compound & symmetry & functional & volume [Å³/atom] \\
\hline
ScBi2AlGaN5 & Cm & SOGGA & 14.5 \\